{"compound": "LiZnIn3Bi4", "space_group": "P-42m", "system": "(111) surface", "method": "r²SCAN+rVV10", "surface energy [J/m2]": 0.52}
{"compound": "cubic Cu2ZnO4", "space_group": "Fd-3m, No. 227", "method": "r²SCAN", "volume [Å³/atom]": 10.1}
{"compound": "rhombohedral Mo2Be6C5", "space_group": "R-3m, No. 166", "method": "HSE06", "calculated band gap [eV]": 0.42}
{"compound": "trigonal KTiCd5", "space_group": "P3m1, No. 156", "method": "r²SCAN", "density [g/cm³]": 6.35, "energy above competing phases [meV/atom]": 69, "cohesive energy [eV/atom]": 1.60, "states at Fermi level [per eV per atom]": 0.48}